indium gallium oxide (amorphous, 1 In per 5 Ga), O atom (bonded to 1 In and 2 Ga; 2.58 Å from the defect) at an O vacancy holding one H (charge +1; as H on metal; the missing O was bonded to 1 In and 2 Ga; nearest metals Ga at 1.8 Å, In at 2.3 Å, Ga at 3.0 Å, Ga at 3.6 Å and Ga at 3.7 Å) by r2SCAN meta-GGA (remark: such values missed their lab check; a learned potential made the glass; includes a lasting rearrangement of the glass) => NQCC C_Q for ¹⁷O 2.41 MHz, asymmetry ηQ of the quadrupole coupling tensor 0.78
amorphous Ga-Zn oxide (Ga:Zn = 2:1), O atom (bonded to 3 Ga and 1 Zn; 3.48 Å from the defect) at interstitial H (charge +1; as a hydroxyl; nearest metals Ga at 2.5 Å, Ga at 2.6 Å, Ga at 2.7 Å, Zn at 2.9 Å and Ga at 2.9 Å) by LAK on r2SCAN geometries (remark: such values missed their lab check; a learned potential made the glass; includes a lasting rearrangement of the glass) => NQCC C_Q for ¹⁷O -3.25 MHz
gallium zinc oxide (amorphous, 1 Ga per 1 Zn), O atom (bonded to 1 Ga and 3 Zn at 1.87 to 2.07 Å), defect-free, quenched sample 7 by r2SCAN meta-GGA (remark: such values missed their lab check; a learned potential made the glass) => NQCC C_Q for ¹⁷O 3.12 MHz, asymmetry ηQ of the quadrupole coupling tensor 0.48
amorphous-phase Ga2O3, O atom (bonded to 3 Ga at 1.84 to 2.04 Å) (the higher in coupling of 2 such), defect-free, quenched sample 7 by HSE06 on r2SCAN geometries (remark: such values missed their lab check; a learned potential made the glass) => NQCC C_Q for ¹⁷O 7.01 MHz